| crystal | space group | system | method | remark | result |
|---|---|---|---|---|---|
| Ta2Nb2Ru | I4/mmm | Sc substituting for Ta, 1 in 10 | GGA-PBEsol | - | substitution energy 0.05 eV |
| HfSc$_{2}$Mg | P4/mmm | (110) facet, film thickness 4.5 Å | r²SCAN | - | surface energy 1.22 J/m² |
| Cu2HgSiS2Se2 | Fmm2 | - | r2SCAN+SOC | - | calculated smallest direct gap 0.535 eV |
| Pd$_{5}$Hf$_{3}$ | P4/mmm | (110) facet, film thickness 4.8 Å | r²SCAN | - | surface energy 1.64 J/m² |
| Ti$_{3}$S | Cmcm | (010) facet, film thickness 9.2 Å | HSE12 | - | density of states within about 0.2 eV of the Fermi level 0.519 states/eV per atom |
| cubic zirconium monocarbide | - | Pb on the Zr site, sublattice concentration 1/16 | PET-OMAD-S (machine-learned potential) | - | substitution energy 7.09 eV |
| TaZr$_{5}$Si$_{4}$ | P4/m | neutral Si self-interstitial, 30-atom simulation cell, with respect to the elemental phases | MACE-MPA-0 (machine-learned potential) | - | formation energy 0.89 eV |
| AlIn$_{6}$P$_{7}$ | R3m | - | PET-MAD-S 1.6 (machine-learned potential) | - | elastic constant C44 27.41 GPa; Poisson's ratio (Hill average) 0.296; Vickers hardness (empirical estimate) 4.753 GPa |
| InCuHf$_{2}$ | I4/mmm | (100) facet, film thickness 4.4 Å | HSE | - | calculated band gap 0.26 eV |
| HgZn$_{3}$Ba$_{8}$As$_{2}$P$_{6}$ | P1 | - | SevenNet-0 (machine-learned potential) | - | bulk modulus 31 GPa |
| pentacopper silicide | P$\bar{6}$2m | (10$\bar{1}$0) facet, film thickness 3.8 Å | GGA-PBEsol | - | density of states within about 0.2 eV of the Fermi level 0.352 states/eV per atom |
| Cd2Zn3SeSTe3 | Cm | - | r²SCAN | - | hole mass (harmonic mean over directions) 0.292 m_e; energy of mixing from Cd2Zn3S2Te3 and Cd2Zn3Se2Te3 in the R3m structure -0.231 meV/atom |
| GaInAs$_{2}$ | P$\bar{4}$m2 | (100) facet, film thickness 10.4 Å | HISS | - | ionization potential 5.44 eV |
| Sn3P4 | R-3m | neutral Sn vacancy (6-fold site), 28-atom cell, Sn-rich | r²SCAN | - | formation energy 2.38 eV |
| Al$_{8}$Cu$_{3}$Ru | C222 | neutral Cu vacancy (site 3 of 3), 36-atom supercell | r²SCAN | - | density of states within about 0.4 eV of the Fermi level 0.391 states/eV per atom |
| TeSO$_{4}$ | Cc | Cl on the O site (site 2 of 4), sublattice concentration 1/16 | DFT-LDA | doubtful | calculated widest gap near the Fermi level 1.124 eV |